Simulation summary

Within DFT (LDA), Bi substituting for In (site 2 of 2) in Sc9In3N2 in P-3m1 (1 in 6) (remark: doubtful: it includes the strain energy of another functional's geometry) is found to have a ΔE_sub of 0.07 eV.
Within BLYP, a sodium-on-calcium substitution (Na_Ca) in CaLa2Se4 in P2/m (substituted fraction x = 1/4) (remark: doubtful: it includes the strain energy of another functional's geometry) is found to have a ΔE_sub of 2.58 eV.
A germanium-on-aluminum substitution (Ge_Al) in AlV7 in R-3m (substituted fraction x = 1/4) was studied in SevenNet-l3i5 (machine-learned potential), where its ΔE_sub equals -0.57 eV.
Within r²SCAN+rVV10, a ruthenium-on-cobalt substitution (Ru_Co) in Al2CoRh in Fm-3m (substituted fraction x = 1/8) (remark: doubtful) is found to have a ΔE_sub of -0.82 eV.
An oxygen-on-nitrogen substitution (O_N) (site 1 of 3) in CN3Nb3Zr in P3m1 (substituted fraction x = 1/12) was studied in DFT-HSE06, where its ΔE_sub equals -1.29 eV.
A phosphorus-on-carbon substitution (P_C) (site 1 of 4) in C8Hf7Ti in P4/mmm (substituted fraction x = 1/16) was studied in DFT-PBEsol, where its ΔE_sub equals 0.67 eV.
Within PET-OMat-S (machine-learned potential), an aluminum-on-silicon substitution (Al_Si) in Pd5SiSn in P4/mmm (substituted fraction x = 1/4) is found to have a ΔE_sub of 0.22 eV.
An antimony-on-phosphorus substitution (Sb_P) (site 3 of 3) in GeLa2Ni4P3 in Cmm2 (substituted fraction x = 1/9) was studied in DFT-HSE06, where its ΔE_sub equals 0.63 eV.